DFT results

We ran HSE06+rVV10 on r2SCAN+rVV10 geometries on one Pd atom on free-standing pristine monolayer 1H-WSe2, at 6% biaxial tension (remark: not checked against measurements; assumes that the spin changes freely) and found that its through-sheet diffusion barrier from where the atom lands is 1.49 eV.

When an adlayer of RuCp on Ru(10-15) (A = 1.69 nm²) is calculated with RPBE//rev-vdW-DF2 (remark: not checked against measurements; a forced packing, past saturation), the E_f per adsorbate at 4.7 nm⁻² (average, referenced to Ru(s), CH4(g) and H2(g)) is 6.97 eV.

We ran transition-state theory on r2SCAN+rVV10 on the reaction Si-C + H2O → Si-OH + H-C of one molecule with one Si-C bond in H-free amorphous silicon oxycarbide with 9 at.% C (Si42C10O64 model) (at one bond of length 1.94 Å chosen for a low saddle-point energy, nearest neighbours 3 O and 1 C for the attacked Si and 4 Si for the leaving C (at 106°, 110° and 114° relative to the bond)) (remark: not checked against measurements; the glass is a bond-switching model; may be several orders of magnitude too high; no tunnelling or back reaction) and found that its log10 of the rate constant in s⁻¹ from the pre-reaction complex at 25 °C is -5.2 and its log10 per-bond rate (s⁻¹, equilibrated with 1 bar of gas, 25 °C) is -5.2.

We ran scalar-relativistic r2SCAN on a free pair of neutral nickel and arsenic atoms (lowest electronic state found, relative to the separated-atom limit) (remark: not checked against measurements) and found that its pair interaction energy at an interatomic distance of 2 Å is -2.227 eV.

When the B-N pair (interstitial B and interstitial N) in Cu in Fm-3m (108-site supercell) is calculated with PBEsol on rescaled r2SCAN geometries (remark: not checked against measurements; the lone B has another site of nearly the same energy; only an order of magnitude, with no vibrational entropy), the log₁₀ Keq for the pairing reaction X + Y ⇌ XY at 100 °C (dilute limit, concentrations normalized per host atom) is 4.9 and the log₁₀ Keq for the pairing reaction X + Y ⇌ XY at 400 °C (dilute limit, concentrations normalized per host atom) is 3.3.

We ran DD-r2SCAN on Cl on O's site next to a vacancy of O in α-Al2O3 in R-3c (in its lowest form at each charge) (remark: the pair may not be bound; its two charges lie on unlike sites or axes; not checked against measurements) and found that its (+2/+1) thermodynamic transition level above the valence band edge is 4.73 eV, its d(ET − EV)/dp, +2/+1 level is -18 meV/GPa and its d[EC − ε(+2/+1)]/dP is 69 meV/GPa.

When a Ga atom (bonded to 4 O; 3.42 Å from the defect) at an O vacancy (charge +2; the missing O was bonded to 1 In, 1 Ga and 2 Zn; nearest metals Zn at 1.7 Å, Zn at 2.1 Å, Ga at 2.3 Å, In at 2.7 Å and Zn at 3.1 Å) in amorphous InGaZnO_x (In/Ga/Zn molar ratio 1/1/4) is calculated with DFT (r2SCAN) (remark: such values missed their lab check; a learned potential made the glass; the sign means little, as η is near 1), the ⁷¹Ga C_Q is -18.2 MHz and the asymmetry ηQ of the quadrupole coupling tensor is 1.

We ran DFT (r2SCAN) on platinum on the gallium site (Pt_{Ga}) in monoclinic Ga2O3 (6-coordinate Ga site, mean Ga–O bond length 2.00 Å, spin-only moments 0 μB (charge +1) and 1 μB (charge 0)) (remark: such energies were too low in their lab check) and found that its vertical optical transition energy for electron ionization at q = 0 is 1.74 eV.